First-principles data

We ran r2SCAN meta-GGA on the C54 TiSi₂(001)/TaN(0001) (WC type, Ta-terminated) coincidence interface with P at a substitutional Si site (1 solute per 1.38 nm², 7:19 surface-cell coincidence, twist 4.2°, TaN strain -1.2% and -1.8%, axes set so that a < b < c) (remark: not checked against measurements; an idealized interface, with no sites tried inside the TaN; the host has moments that may be an artifact) and found that its min E_seg vs. substitutional solute in bulk TiSi₂ (E_seg < 0: segregation favored) is -0.70 eV.